Relaxed structures from a DFT study of these cases, among others:
- the reaction 1/2 F2(g) → F(surface) on initially bare Si(100), with buckled dimers (p(2×2)), after adsorbing 1.7 F per nm²
- the reaction F(g) → F(surface) on initially bare Si(100), with buckled dimers (p(2×2)), after adsorbing 1.7 F per nm²
- the reaction HF(g) → F(surface) + 1/2 H2(g) on initially bare Si(100), with buckled dimers (p(2×2)), after adsorbing 1.7 F per nm²
- the removal of one surface atom as SiF(g) on initially bare Si(100), with buckled dimers (p(2×2)), after adsorbing 1.7 F per nm²
- the removal of one surface atom as SiF2(g) on initially bare Si(100), with buckled dimers (p(2×2)), after adsorbing 1.7 F per nm²
- the removal of one surface atom as Si(g) on bare Si(100), with buckled dimers (p(2×2))
- the reaction 1/2 F2(g) → F(surface) on initially bare Si(100), with buckled dimers (p(2×2)), after adsorbing 3.4 F per nm²
- the reaction F(g) → F(surface) on initially bare Si(100), with buckled dimers (p(2×2)), after adsorbing 3.4 F per nm²

They can include metastable forms and reference structures, such as a clean host or a free molecule. Learned potentials proposed many of the starting structures, and made any amorphous part.

The surface at one coverage (F2H16Si56), relaxed in r2SCAN+rVV10 with the first 32 atoms held:
74
Lattice="10.8715 0 0 0 10.8715 0 0 0 29" pbc="T T F"
H 0.814 0.797 2.007
H 6.227 0.815 2
H 1.92 1.904 2.007
H 7.338 1.927 2
H 3.515 3.532 2.007
H 8.969 3.509 2
H 4.622 4.638 2.007
H 10.08 4.62 2
H 6.25 6.233 2.007
H 0.791 6.251 2
H 7.356 7.339 2.007
H 1.903 7.362 2
H 3.533 8.945 2
H 8.951 8.968 2.007
H 4.644 10.056 2
H 10.057 10.074 2.007
Si 0 0 2.929
Si 5.436 0 2.929
Si 2.718 2.718 2.929
Si 8.154 2.718 2.929
Si 0 5.436 2.929
Si 5.436 5.436 2.929
Si 2.718 8.154 2.929
Si 8.154 8.154 2.929
Si 4.077 1.359 4.287
Si 9.513 1.359 4.287
Si 1.359 4.077 4.287
Si 6.795 4.077 4.287
Si 4.077 6.795 4.287
Si 9.513 6.795 4.287
Si 1.359 9.513 4.287
Si 6.795 9.513 4.287
Si 2.672 0.046 5.641
Si 0.019 2.699 5.641
Si 5.429 2.727 5.647
Si 2.752 5.394 5.645
Si 8.11 5.48 5.638
Si 5.443 8.147 5.646
Si 10.862 8.161 5.647
Si 8.195 10.837 5.645
Si 6.822 1.349 6.923
Si 9.497 4.093 6.883
Si 1.368 6.767 6.922
Si 4.051 9.539 6.906
Si 1.345 1.373 7.106
Si 4.088 4.052 7.088
Si 6.776 6.814 7.093
Si 9.537 9.502 7.088
Si 8.199 2.711 8.231
Si 0.007 5.39 8.232
Si 2.719 8.151 8.237
Si 5.438 10.87 8.239
Si 2.726 2.717 8.512
Si 5.418 5.441 8.485
Si 8.149 8.171 8.486
Si 0.001 10.864 8.512
Si 6.883 4.032 9.715
Si 9.557 6.706 9.716
Si 4.069 1.202 9.777
Si 9.405 1.389 9.758
Si 1.33 4.186 9.759
Si 3.933 6.793 9.766
Si 1.517 9.518 9.774
Si 6.799 9.658 9.769
Si 6.151 1.955 10.491
Si 0.763 7.437 10.49
Si 4.744 8.848 10.505
Si 10.42 3.17 10.919
Si 8.71 4.878 10.939
Si 7.752 0.432 11.195
Si 2.288 5.84 11.194
Si 3.168 10.42 11.228
F 10.794 2.795 12.438
F 8.302 5.286 12.44

The surface at one coverage (F4H16Si56), relaxed in r2SCAN+rVV10 with the first 32 atoms held:
76
Lattice="10.8715 0 0 0 10.8715 0 0 0 29" pbc="T T F"
H 0.814 0.797 2.007
H 6.227 0.815 2
H 1.92 1.904 2.007
H 7.338 1.927 2
H 3.515 3.532 2.007
H 8.969 3.509 2
H 4.622 4.638 2.007
H 10.08 4.62 2
H 6.25 6.233 2.007
H 0.791 6.251 2
H 7.356 7.339 2.007
H 1.903 7.362 2
H 3.533 8.945 2
H 8.951 8.968 2.007
H 4.644 10.056 2
H 10.057 10.074 2.007
Si 0 0 2.929
Si 5.436 0 2.929
Si 2.718 2.718 2.929
Si 8.154 2.718 2.929
Si 0 5.436 2.929
Si 5.436 5.436 2.929
Si 2.718 8.154 2.929
Si 8.154 8.154 2.929
Si 4.077 1.359 4.287
Si 9.513 1.359 4.287
Si 1.359 4.077 4.287
Si 6.795 4.077 4.287
Si 4.077 6.795 4.287
Si 9.513 6.795 4.287
Si 1.359 9.513 4.287
Si 6.795 9.513 4.287
Si 2.689 0.038 5.642
Si 0.007 2.71 5.647
Si 5.416 2.734 5.644
Si 2.756 5.403 5.645
Si 8.115 5.468 5.645
Si 5.456 8.138 5.644
Si 10.865 8.161 5.646
Si 8.182 10.834 5.642
Si 6.792 1.337 6.909
Si 9.486 4.086 6.926
Si 1.385 6.785 6.926
Si 4.079 9.534 6.909
Si 1.352 1.381 7.079
Si 4.092 4.074 7.093
Si 6.779 6.798 7.093
Si 9.52 9.491 7.079
Si 8.11 2.721 8.236
Si 2.761 8.149 8.236
Si 5.435 0 8.253
Si 0 5.435 8.252
Si 0 0 8.455
Si 2.705 2.736 8.49
Si 5.436 5.435 8.512
Si 8.167 8.135 8.49
Si 4.131 1.304 9.73
Si 9.431 1.403 9.711
Si 1.442 9.469 9.711
Si 6.741 9.568 9.73
Si 6.908 4.042 9.761
Si 1.371 4.233 9.783
Si 9.5 6.638 9.783
Si 3.965 6.829 9.761
Si 10.168 3.471 10.502
Si 0.706 7.399 10.498
Si 7.623 0.521 10.934
Si 5.928 2.246 10.927
Si 4.945 8.625 10.927
Si 3.25 10.35 10.935
Si 8.558 4.989 11.205
Si 2.314 5.883 11.204
F 8.041 0.136 12.436
F 5.529 2.609 12.44
F 5.343 8.261 12.44
F 2.833 10.731 12.438

The surface at one coverage (F6H16Si56), relaxed in r2SCAN+rVV10 with the first 32 atoms held:
78
Lattice="10.8715 0 0 0 10.8715 0 0 0 29" pbc="T T F"
H 0.814 0.797 2.007
H 6.227 0.815 2
H 1.92 1.904 2.007
H 7.338 1.927 2
H 3.515 3.532 2.007
H 8.969 3.509 2
H 4.622 4.638 2.007
H 10.08 4.62 2
H 6.25 6.233 2.007
H 0.791 6.251 2
H 7.356 7.339 2.007
H 1.903 7.362 2
H 3.533 8.945 2
H 8.951 8.968 2.007
H 4.644 10.056 2
H 10.057 10.074 2.007
Si 0 0 2.929
Si 5.436 0 2.929
Si 2.718 2.718 2.929
Si 8.154 2.718 2.929
Si 0 5.436 2.929
Si 5.436 5.436 2.929
Si 2.718 8.154 2.929
Si 8.154 8.154 2.929
Si 4.077 1.359 4.287
Si 9.513 1.359 4.287
Si 1.359 4.077 4.287
Si 6.795 4.077 4.287
Si 4.077 6.795 4.287
Si 9.513 6.795 4.287
Si 1.359 9.513 4.287
Si 6.795 9.513 4.287
Si 8.146 0.007 5.648
Si 5.459 2.694 5.646
Si 10.844 2.754 5.64
Si 8.17 5.416 5.642
Si 2.701 5.453 5.647
Si 0.026 8.128 5.65
Si 5.4 8.181 5.64
Si 2.738 10.855 5.642
Si 1.364 1.381 6.908
Si 4.08 4.073 6.934
Si 6.773 6.79 6.908
Si 9.522 9.503 6.949
Si 6.805 1.349 7.065
Si 9.514 4.09 7.084
Si 1.365 6.789 7.082
Si 4.064 9.512 7.084
Si 0.045 -0.001 8.246
Si 8.154 8.108 8.246
Si 2.72 2.716 8.256
Si 5.438 5.433 8.256
Si 5.444 -0.001 8.46
Si 8.155 2.71 8.46
Si 10.867 5.452 8.491
Si 2.702 8.159 8.491
Si 9.608 1.326 9.727
Si 4.025 1.409 9.724
Si 1.42 4.019 9.734
Si 6.746 4.13 9.725
Si 4.135 6.734 9.734
Si 6.828 9.418 9.727
Si 9.479 6.903 9.767
Si 1.251 9.547 9.766
Si 8.92 10.106 10.485
Si 2.238 0.465 10.933
Si 0.549 2.198 10.947
Si 4.942 3.212 10.927
Si 3.231 4.924 10.935
Si 7.689 5.917 10.933
Si 5.956 7.605 10.947
Si 10.472 8.554 11.166
F 2.645 0.1 12.441
F 0.141 2.578 12.45
F 5.34 2.814 12.429
F 2.845 5.309 12.443
F 8.053 5.51 12.441
F 5.576 8.013 12.45

The surface at one coverage (F8H16Si56), relaxed in r2SCAN+rVV10 with the first 32 atoms held:
80
Lattice="10.8715 0 0 0 10.8715 0 0 0 29" pbc="T T F"
H 0.814 0.797 2.007
H 6.227 0.815 2
H 1.92 1.904 2.007
H 7.338 1.927 2
H 3.515 3.532 2.007
H 8.969 3.509 2
H 4.622 4.638 2.007
H 10.08 4.62 2
H 6.25 6.233 2.007
H 0.791 6.251 2
H 7.356 7.339 2.007
H 1.903 7.362 2
H 3.533 8.945 2
H 8.951 8.968 2.007
H 4.644 10.056 2
H 10.057 10.074 2.007
Si 0 0 2.929
Si 5.436 0 2.929
Si 2.718 2.718 2.929
Si 8.154 2.718 2.929
Si 0 5.436 2.929
Si 5.436 5.436 2.929
Si 2.718 8.154 2.929
Si 8.154 8.154 2.929
Si 4.077 1.359 4.287
Si 9.513 1.359 4.287
Si 1.359 4.077 4.287
Si 6.795 4.077 4.287
Si 4.077 6.795 4.287
Si 9.513 6.795 4.287
Si 1.359 9.513 4.287
Si 6.795 9.513 4.287
Si 8.136 0.018 5.644
Si 5.458 2.696 5.644
Si 10.85 2.74 5.644
Si 8.171 5.418 5.644
Si 2.7 5.454 5.644
Si 0.022 8.132 5.644
Si 5.414 8.176 5.644
Si 2.736 10.854 5.644
Si 1.357 1.361 6.931
Si 4.079 4.076 6.931
Si 6.793 6.797 6.931
Si 9.515 9.511 6.931
Si 6.797 1.358 7.07
Si 9.511 4.079 7.07
Si 1.361 6.793 7.07
Si 4.075 9.515 7.07
Si 0 0.001 8.257
Si 2.718 2.719 8.257
Si 5.436 5.437 8.257
Si 8.154 8.155 8.257
Si 5.436 0.001 8.461
Si 8.154 2.719 8.461
Si 0 5.436 8.461
Si 2.718 8.154 8.461
Si 9.568 1.304 9.727
Si 4.021 1.415 9.727
Si 1.415 4.022 9.727
Si 6.739 4.133 9.727
Si 4.133 6.74 9.727
Si 9.457 6.851 9.727
Si 6.851 9.458 9.727
Si 1.304 9.569 9.727
Si 2.216 0.503 10.931
Si 0.503 2.216 10.931
Si 4.933 3.222 10.931
Si 3.22 4.934 10.931
Si 7.651 5.939 10.931
Si 5.939 7.652 10.931
Si 10.369 8.657 10.93
Si 8.656 10.37 10.931
F 2.605 0.114 12.434
F 0.114 2.605 12.434
F 5.322 2.832 12.433
F 2.831 5.323 12.434
F 8.041 5.549 12.434
F 5.549 8.041 12.434
F 10.758 8.268 12.433
F 8.267 10.759 12.434

The surface at one coverage (F10H16Si56), relaxed in r2SCAN+rVV10 with the first 32 atoms held:
82
Lattice="10.8715 0 0 0 10.8715 0 0 0 29" pbc="T T F"
H 0.814 0.797 2.007
H 6.227 0.815 2
H 1.92 1.904 2.007
H 7.338 1.927 2
H 3.515 3.532 2.007
H 8.969 3.509 2
H 4.622 4.638 2.007
H 10.08 4.62 2
H 6.25 6.233 2.007
H 0.791 6.251 2
H 7.356 7.339 2.007
H 1.903 7.362 2
H 3.533 8.945 2
H 8.951 8.968 2.007
H 4.644 10.056 2
H 10.057 10.074 2.007
Si 0 0 2.929
Si 5.436 0 2.929
Si 2.718 2.718 2.929
Si 8.154 2.718 2.929
Si 0 5.436 2.929
Si 5.436 5.436 2.929
Si 2.718 8.154 2.929
Si 8.154 8.154 2.929
Si 4.077 1.359 4.287
Si 9.513 1.359 4.287
Si 1.359 4.077 4.287
Si 6.795 4.077 4.287
Si 4.077 6.795 4.287
Si 9.513 6.795 4.287
Si 1.359 9.513 4.287
Si 6.795 9.513 4.287
Si 8.137 0.017 5.647
Si 5.46 2.693 5.645
Si 10.864 2.734 5.642
Si 8.157 5.425 5.642
Si 2.697 5.457 5.645
Si 0.021 8.133 5.647
Si 5.42 8.162 5.642
Si 2.729 10.868 5.642
Si 4.079 4.076 6.927
Si 9.514 9.511 6.94
Si 1.374 1.378 6.962
Si 9.511 4.079 7.031
Si 6.777 6.78 6.962
Si 4.075 9.515 7.031
Si 6.797 1.357 7.075
Si 1.36 6.794 7.075
Si 0.006 0.007 8.266
Si 2.748 2.748 8.297
Si 5.406 5.407 8.297
Si 8.148 8.149 8.266
Si 8.181 2.728 8.435
Si 10.844 5.427 8.436
Si 2.728 8.181 8.436
Si 5.426 10.845 8.436
Si 9.563 1.302 9.73
Si 4.013 1.371 9.721
Si 1.37 4.013 9.721
Si 6.785 4.142 9.72
Si 4.141 6.784 9.722
Si 9.462 6.853 9.729
Si 6.852 9.463 9.73
Si 1.302 9.564 9.729
Si 2.204 0.488 10.949
Si 0.487 2.205 10.949
Si 7.667 5.95 10.949
Si 5.95 7.667 10.95
Si 10.36 8.667 10.927
Si 8.665 10.362 10.927
Si 5.57 2.586 10.988
Si 2.582 5.572 10.989
F 1.496 6.658 11.445
F 6.654 1.501 11.45
F 4.987 3.172 12.335
F 3.161 4.991 12.34
F 2.607 0.104 12.449
F 0.104 2.608 12.449
F 8.05 5.546 12.448
F 5.547 8.05 12.449
F 10.646 8.38 12.472
F 8.378 10.648 12.473

The surface at one coverage (F12H16Si56), relaxed in r2SCAN+rVV10 with the first 32 atoms held:
84
Lattice="10.8715 0 0 0 10.8715 0 0 0 29" pbc="T T F"
H 0.814 0.797 2.007
H 6.227 0.815 2
H 1.92 1.904 2.007
H 7.338 1.927 2
H 3.515 3.532 2.007
H 8.969 3.509 2
H 4.622 4.638 2.007
H 10.08 4.62 2
H 6.25 6.233 2.007
H 0.791 6.251 2
H 7.356 7.339 2.007
H 1.903 7.362 2
H 3.533 8.945 2
H 8.951 8.968 2.007
H 4.644 10.056 2
H 10.057 10.074 2.007
Si 0 0 2.929
Si 5.436 0 2.929
Si 2.718 2.718 2.929
Si 8.154 2.718 2.929
Si 0 5.436 2.929
Si 5.436 5.436 2.929
Si 2.718 8.154 2.929
Si 8.154 8.154 2.929
Si 4.077 1.359 4.287
Si 9.513 1.359 4.287
Si 1.359 4.077 4.287
Si 6.795 4.077 4.287
Si 4.077 6.795 4.287
Si 9.513 6.795 4.287
Si 1.359 9.513 4.287
Si 6.795 9.513 4.287
Si 8.151 0.01 5.644
Si 5.442 2.7 5.645
Si 10.865 2.736 5.645
Si 2.704 5.439 5.645
Si 8.155 5.426 5.643
Si 0.014 8.148 5.643
Si 5.422 8.16 5.644
Si 2.732 10.869 5.645
Si 1.38 1.383 6.968
Si 6.796 1.356 7.033
Si 4.057 4.053 6.968
Si 9.51 4.08 7.032
Si 1.359 6.794 7.032
Si 6.777 6.78 6.969
Si 4.077 9.514 7.034
Si 9.531 9.528 6.969
Si 0.037 0.036 8.304
Si 5.4 5.4 8.304
Si 8.154 8.155 8.274
Si 2.717 2.719 8.366
Si 8.153 2.718 8.406
Si 10.848 5.458 8.405
Si 2.718 8.154 8.406
Si 5.456 10.851 8.409
Si 9.515 1.289 9.717
Si 4.073 1.362 9.731
Si 1.358 4.076 9.726
Si 6.791 4.144 9.718
Si 4.144 6.791 9.718
Si 9.459 6.847 9.733
Si 1.29 9.516 9.719
Si 6.847 9.459 9.733
Si 7.656 5.958 10.944
Si 5.958 7.655 10.944
Si 10.348 8.65 10.944
Si 8.651 10.347 10.944
Si 5.613 2.587 11.006
Si 10.697 2.844 11.002
Si 2.59 5.607 11.003
Si 2.846 10.694 11.007
F 6.709 1.521 11.481
F 9.603 3.903 11.497
F 1.533 6.699 11.504
F 3.911 9.6 11.488
F 2.268 0.432 12.344
F 0.446 2.258 12.331
F 5.013 3.164 12.348
F 3.181 4.979 12.327
F 7.932 5.667 12.488
F 5.668 7.93 12.489
F 10.64 8.374 12.488
F 8.378 10.64 12.489

The surface at one coverage (F16H16Si56), relaxed in r2SCAN+rVV10 with the first 32 atoms held:
88
Lattice="10.8715 0 0 0 10.8715 0 0 0 29" pbc="T T F"
H 0.814 0.797 2.007
H 6.227 0.815 2
H 1.92 1.904 2.007
H 7.338 1.927 2
H 3.515 3.532 2.007
H 8.969 3.509 2
H 4.622 4.638 2.007
H 10.08 4.62 2
H 6.25 6.233 2.007
H 0.791 6.251 2
H 7.356 7.339 2.007
H 1.903 7.362 2
H 3.533 8.945 2
H 8.951 8.968 2.007
H 4.644 10.056 2
H 10.057 10.074 2.007
Si 0 0 2.929
Si 5.436 0 2.929
Si 2.718 2.718 2.929
Si 8.154 2.718 2.929
Si 0 5.436 2.929
Si 5.436 5.436 2.929
Si 2.718 8.154 2.929
Si 8.154 8.154 2.929
Si 4.077 1.359 4.287
Si 9.513 1.359 4.287
Si 1.359 4.077 4.287
Si 6.795 4.077 4.287
Si 4.077 6.795 4.287
Si 9.513 6.795 4.287
Si 1.359 9.513 4.287
Si 6.795 9.513 4.287
Si 8.15 0.002 5.636
Si 5.446 2.706 5.591
Si 2.716 5.444 5.638
Si 0.009 8.149 5.564
Si 2.73 0 5.704
Si 10.861 2.729 5.652
Si 8.152 5.434 5.703
Si 5.418 8.155 5.67
Si 4.117 4.063 6.926
Si 1.323 6.833 6.943
Si 9.553 9.482 6.901
Si 1.343 1.399 7.032
Si 6.769 1.372 6.973
Si 9.538 4.061 7.084
Si 6.764 6.813 7.059
Si 4.082 9.478 7.112
Si 2.77 2.768 8.326
Si 8.225 8.176 8.31
Si 10.847 10.836 8.301
Si 8.129 2.666 8.389
Si 5.402 5.381 8.38
Si 0.074 5.472 8.381
Si 2.619 8.109 8.421
Si 5.511 10.864 8.417
Si 9.096 0.872 9.563
Si 1.903 4.568 9.594
Si 3.592 6.298 9.606
Si 7.393 9.986 9.57
Si 4.066 1.334 9.664
Si 9.544 6.811 9.723
Si 6.765 4.003 9.755
Si 1.184 9.468 9.778
Si 2.367 0.286 10.873
F 1.312 1.507 10.903
Si 7.899 5.67 10.928
Si 5.246 2.77 11.052
F 6.771 6.807 11.121
Si 10.308 8.538 11.122
F 10.397 3.502 11.372
F 4.775 8.681 11.37
F 4.264 3.843 11.717
Si 0.935 4.182 11.665
Si 3.984 7.331 11.654
Si 8.223 9.674 11.729
Si 9.155 0.902 11.944
F 5.844 1.92 12.248
F 2.576 7.803 12.197
F 0.592 5.593 12.283
F 8.35 5.261 12.387
F 2.765 10.855 12.373
F 8.391 2.151 12.543
F 10.822 8.145 12.581
F 10.525 0.827 12.74
F 1.673 3.371 12.784
F 4.679 6.545 12.819
F 7.569 8.799 12.889

The surface at one coverage (F16H16Si56), relaxed in r2SCAN+rVV10 with the first 32 atoms held:
88
Lattice="10.8715 0 0 0 10.8715 0 0 0 29" pbc="T T F"
H 0.814 0.797 2.007
H 6.227 0.815 2
H 1.92 1.904 2.007
H 7.338 1.927 2
H 3.515 3.532 2.007
H 8.969 3.509 2
H 4.622 4.638 2.007
H 10.08 4.62 2
H 6.25 6.233 2.007
H 0.791 6.251 2
H 7.356 7.339 2.007
H 1.903 7.362 2
H 3.533 8.945 2
H 8.951 8.968 2.007
H 4.644 10.056 2
H 10.057 10.074 2.007
Si 0 0 2.929
Si 5.436 0 2.929
Si 2.718 2.718 2.929
Si 8.154 2.718 2.929
Si 0 5.436 2.929
Si 5.436 5.436 2.929
Si 2.718 8.154 2.929
Si 8.154 8.154 2.929
Si 4.077 1.359 4.287
Si 9.513 1.359 4.287
Si 1.359 4.077 4.287
Si 6.795 4.077 4.287
Si 4.077 6.795 4.287
Si 9.513 6.795 4.287
Si 1.359 9.513 4.287
Si 6.795 9.513 4.287
Si 8.147 0.006 5.56
Si 5.442 2.711 5.642
Si 2.713 5.44 5.592
Si 0.009 8.145 5.65
Si 10.868 2.732 5.698
Si 8.159 5.423 5.659
Si 5.422 8.157 5.698
Si 2.73 10.867 5.659
Si 6.834 1.32 6.942
Si 4.053 4.101 6.936
Si 9.472 9.554 6.9
Si 1.395 1.352 7.034
Si 1.391 6.762 6.989
Si 6.802 6.759 7.033
Si 9.48 4.087 7.098
Si 4.066 9.545 7.098
Si 10.815 0 8.287
Si 8.153 8.21 8.287
Si 5.504 0.059 8.401
Si 8.094 2.649 8.4
Si 2.766 2.758 8.36
Si 5.396 5.388 8.36
Si 0.029 5.465 8.414
Si 2.688 8.125 8.414
Si 9.966 7.345 9.475
Si 0.809 9.059 9.476
Si 4.567 1.873 9.612
Si 6.281 3.587 9.612
Si 9.483 1.279 9.747
Si 1.373 4.068 9.735
Si 4.085 6.781 9.734
Si 6.875 9.542 9.747
Si 0.226 2.442 10.966
Si 5.711 7.928 10.967
Si 2.747 5.407 11.057
Si 8.641 10.384 11.071
F 1.317 1.304 11.28
F 6.848 6.837 11.282
Si 10.33 8.694 11.333
F 8.623 4.77 11.425
F 3.385 10.402 11.425
Si 4.184 0.876 11.677
Si 7.278 3.969 11.677
F 3.664 4.49 11.982
F 1.848 6.307 12.02
F 5.603 0.438 12.22
F 7.719 2.55 12.217
F 10.625 2.974 12.38
F 5.178 8.402 12.38
F 8.24 10.785 12.56
F 3.497 1.695 12.824
F 6.46 4.653 12.825
Si 10.859 8.161 13.547
F 10.557 6.652 13.863
F 1.494 8.465 13.869
F 9.975 9.039 14.507

The surface at one coverage (F20H16Si56), relaxed in r2SCAN+rVV10 with the first 32 atoms held:
92
Lattice="10.8715 0 0 0 10.8715 0 0 0 29" pbc="T T F"
H 0.814 0.797 2.007
H 6.227 0.815 2
H 1.92 1.904 2.007
H 7.338 1.927 2
H 3.515 3.532 2.007
H 8.969 3.509 2
H 4.622 4.638 2.007
H 10.08 4.62 2
H 6.25 6.233 2.007
H 0.791 6.251 2
H 7.356 7.339 2.007
H 1.903 7.362 2
H 3.533 8.945 2
H 8.951 8.968 2.007
H 4.644 10.056 2
H 10.057 10.074 2.007
Si 0 0 2.929
Si 5.436 0 2.929
Si 2.718 2.718 2.929
Si 8.154 2.718 2.929
Si 0 5.436 2.929
Si 5.436 5.436 2.929
Si 2.718 8.154 2.929
Si 8.154 8.154 2.929
Si 4.077 1.359 4.287
Si 9.513 1.359 4.287
Si 1.359 4.077 4.287
Si 6.795 4.077 4.287
Si 4.077 6.795 4.287
Si 9.513 6.795 4.287
Si 1.359 9.513 4.287
Si 6.795 9.513 4.287
Si 5.45 2.715 5.584
Si 2.727 5.43 5.63
Si 0.014 8.151 5.584
Si 8.162 10.866 5.63
Si 10.863 2.722 5.654
Si 8.144 5.43 5.711
Si 5.428 8.158 5.654
Si 2.708 10.866 5.711
Si 6.785 1.381 6.936
Si 4.119 4.053 6.933
Si 1.349 6.816 6.935
Si 9.554 9.489 6.933
Si 1.31 1.381 7.066
Si 9.531 4.042 7.079
Si 6.746 6.817 7.066
Si 4.095 9.477 7.078
Si 5.451 0.077 8.346
Si 2.716 2.806 8.318
Si 0.015 5.513 8.346
Si 8.151 8.242 8.318
Si 8.119 2.647 8.394
Si 5.353 5.417 8.394
Si 2.683 8.083 8.393
Si 10.788 10.853 8.393
Si 1.834 4.618 9.552
Si 7.27 10.053 9.552
Si 8.995 0.837 9.693
Si 4.046 1.444 9.686
Si 6.755 4.065 9.693
Si 3.559 6.273 9.692
Si 9.482 6.88 9.686
Si 1.319 9.501 9.691
F 0.518 2.237 10.799
F 9.595 4.058 10.805
F 5.954 7.673 10.804
F 4.158 9.492 10.805
Si 8.428 5.169 10.868
Si 2.992 10.604 10.868
Si 5.564 2.588 11.034
Si 0.128 8.027 11.034
Si 1.319 3.454 11.482
Si 6.755 8.891 11.484
F 6.547 1.443 11.58
F 1.111 6.883 11.584
Si 9.309 0.94 12.037
Si 3.875 6.372 12.036
F 2.557 2.696 12.101
F 7.992 8.134 12.105
F 5.024 3.302 12.333
F 10.459 8.746 12.329
F 8.145 5.414 12.399
F 2.708 10.848 12.398
F 10.748 0.544 12.54
F 5.314 5.968 12.534
F 8.944 2.324 12.688
F 0.49 4.023 12.681
F 2.919 5.296 12.698
F 3.517 7.756 12.69
F 5.925 9.463 12.681
F 8.355 10.734 12.7
